GdB6 (space group #221) by HSE06+D3 → elastic constant C33 517 GPa, elastic constant C44 57.3 GPa, elastic constant C66 57.3 GPa [experimental value: C44 = 42 GPa (single crystal, 200 K, ultrasonic)]